DFT results

r²SCAN gives a sheet of GaSe a valence band maximum below the vacuum level of 6.05 eV.
PBE+D3(BJ) gives a sheet of ordered Sn₀.₅Ge₀.₅Se₀.₅Te₀.₅ (uniaxial strain of +1.6% in the sheet plane, transverse to the shortest primitive vector, no Poisson relaxation) (remark: doubtful) a valence band maximum below the vacuum level of 4.35 eV.
r²SCAN gives a sheet of SnSe₂ (uniaxial ΔL/L_0 = +1.2% along the in-plane direction orthogonal to a shortest lattice vector) a valence band maximum below the vacuum level of 6.39 eV.
GGA-PBEsol predicts that a sheet of ordered GeS₀.₅Se₀.₅ (biaxial in-plane strain ε = +4%) has a valence band maximum below the vacuum level of 4.99 eV.
MS2 gives a sheet of CrCl3 a valence band maximum below the vacuum level of 7.28 eV.
GGA-PBE gives a sheet of VTe₂ (in the MoTe₂ lattice) a valence band maximum below the vacuum level of 4.83 eV.
LDA predicts that a sheet of In₅GaSe₆ (biaxial in-plane strain ε = +2.4%) (remark: doubtful) has a valence band maximum below the vacuum level of 5.98 eV.
GGA-PBEsol gives a sheet of ZrSSe (on the lattice of SnSSe) a valence band maximum below the vacuum level of 5.89 eV.
GGA-PBE predicts that a sheet of InTe (-1% biaxial strain in its plane) has a valence band maximum below the vacuum level of 5.46 eV.
BLYP predicts that a sheet of ordered ZrSSe₀.₅Te₀.₅ (biaxial in-plane strain ε = +3%) (remark: doubtful) has a valence band maximum below the vacuum level of 5.08 eV.
PW91 gives a sheet of WTe₂ (uniaxial strain of +1.6% in the sheet plane, transverse to the shortest primitive vector, no Poisson relaxation) a valence band maximum below the vacuum level of 4.80 eV.
r²SCAN predicts that a sheet of SnS (remark: doubtful: it relaxed to a cell whose proportions differ from the given one's by over 8%) has a valence band maximum below the vacuum level of 5.01 eV.
HSE06@PBE gives a sheet of MoTe2 (+1.5% uniaxial strain in its plane, at right angles to a shortest lattice vector) a valence band maximum below the vacuum level of 4.96 eV.
GGA-PBE predicts that a sheet of HfSnS₄ has a valence band maximum below the vacuum level of 6.60 eV.
GGA-PBEsol predicts that a sheet of SnSSe (remark: doubtful) has a valence band maximum below the vacuum level of 6.31 eV.
HSE predicts that a sheet of In2SeS (remark: doubtful) has a valence band maximum below the vacuum level of 6.81 eV.
GGA-PBE gives a sheet of ordered AlSe₀.₅S₀.₅ a valence band maximum below the vacuum level of 6.02 eV.
HSE03 gives a sheet of MoO3 (-1% uniaxial strain in its plane, at right angles to a shortest lattice vector) a valence band maximum below the vacuum level of 9.33 eV.
HSEsol gives a sheet of HfSSe (remark: doubtful) a valence band maximum below the vacuum level of 6.13 eV.
GGA-PBE predicts that a sheet of AsSbSeTe₂ has a valence band maximum below the vacuum level of 4.62 eV.
HSE06@PBE gives a sheet of WSSe (remark: doubtful) a valence band maximum below the vacuum level of 5.22 eV.
PBE0@PBE predicts that a sheet of Sb₂SeTe₂ (-0.75% uniaxial strain along the shortest lattice vector) (remark: doubtful) has a valence band maximum below the vacuum level of 5.44 eV.
GGA-PBEsol gives a sheet of Sb₂Te₃ a valence band maximum below the vacuum level of 4.95 eV.
r²SCAN predicts that a sheet of Sb has a valence band maximum below the vacuum level of 5.11 eV.
PBE+D3(BJ) gives a sheet of Bi₃SbTe₆ (remark: doubtful) a valence band maximum below the vacuum level of 4.42 eV.
GGA-PBEsol gives a sheet of ordered W₀.₅Mo₀.₅Se₂ a valence band maximum below the vacuum level of 5.26 eV.
HSE03 gives a sheet of B2PN (-3% biaxial strain in its plane) a valence band maximum below the vacuum level of 4.90 eV.
GGA-PBE predicts that a sheet of HfPt₃Se₈ (biaxial in-plane strain ε = +0.8%) has a valence band maximum below the vacuum level of 5.51 eV.
HSE06@PBE gives a sheet of ordered Sn₀.₅Ge₀.₅Bi₂Te₄ (uniaxial strain of +3% in the sheet plane, transverse to the shortest primitive vector, no Poisson relaxation) a valence band maximum below the vacuum level of 5.26 eV.
optB88-vdW predicts that a sheet of Bi₂InSbTe₆ (biaxial in-plane strain ε = +0.5%) (remark: doubtful) has a valence band maximum below the vacuum level of 5.28 eV.
GGA-PBE gives a sheet of Bi2SeTe2 a valence band maximum below the vacuum level of 5.37 eV.
HSE predicts that a sheet of MoSeTe (remark: doubtful) has a valence band maximum below the vacuum level of 5.92 eV.